First-principles data

Within DFT-r2SCAN, rhombohedral MgO (space group R-3m) is found to have an electrons per atom (filled shells, O 2p) of 5.5 and a band centre from the valence band top (filled shells, O 2p) of -1.90 eV. Within DFT-r2SCAN, trigonal Ag5In2O6 (space group P-31m) is found to have an electrons per atom (filled shells, O 2p) of 5.0 and a band centre from the Fermi level (filled shells, O 2p) of -2.86 eV. orthorhombic MoPt2Si3 (space group Pmc21) was studied in DFT-r2SCAN, where its electrons per atom (filled shells, Mo 4d) equals 5.6, its band centre from the Fermi level (filled shells, Mo 4d) equals -3.06 eV, its electrons per atom (filled shells, Pt 5d) equals 8.9, its band centre from the Fermi level (filled shells, Pt 5d) equals -4.75 eV, its electrons per atom (filled shells, Si 3p) equals 2.7 and its band centre from the Fermi level (filled shells, Si 3p) equals -4.68 eV. Within DFT-r2SCAN, La2ScIr4Sb3 (space group P-4m2) is found to have an electrons per atom (filled shells, Ir 5d) of 8.2, a band centre from the Fermi level (filled shells, Ir 5d) of -2.93 eV, an electrons per atom (filled shells, Sb 5s) of 1.5, a band centre from the Fermi level (filled shells, Sb 5s) of -10.66 eV, an electrons per atom (filled shells, Sb 5p) of 3.4 and a band centre from the Fermi level (filled shells, Sb 5p) of -4.35 eV.